1. HfMg$_2$O$_4$ (#12), (100)-plane biaxial strain: -0.75%: r2SCAN+D3(BJ) mean electronic relative permittivity 3.201, long-wavelength refractive index (mean over directions) 1.789
2. AsBGa$_3$P$_3$ (#38), same cell size and shape as Ga$_3$BP$_3$Sb: PBEsol (remark: doubtful) mean electronic relative permittivity 12.14, long-wavelength refractive index (mean over directions) 3.485
3. CdSSeZn (#31): HLE16 mean electronic relative permittivity 4.691, long-wavelength refractive index (mean over directions) 2.166
4. CsI$_3$Zn (#36), at 3 GPa: r2SCAN+D3(BJ)-ATM mean electronic relative permittivity 4.056, long-wavelength refractive index (mean over directions) 2.014
5. K3H2F (I4/mmm): r2SCAN+D4 mean electronic relative permittivity 2.359, long-wavelength refractive index (mean over directions) 1.536, birefringence (extraordinary less ordinary index) -0.008
6. KInP2S6 (Imm2): r²SCAN mean electronic relative permittivity 4.826, long-wavelength refractive index (mean over directions) 2.197
7. ordered Mg$_{0.5}$Cd$_{0.5}$Se (#7): PBEsol (remark: doubtful) mean electronic relative permittivity 6.620, long-wavelength refractive index (mean over directions) 2.573
8. ordered In$_{0.5}$Al$_{0.25}$Ga$_{0.25}$Se (P1, No. 1): r²SCAN mean electronic relative permittivity 8.450, long-wavelength refractive index (mean over directions) 2.907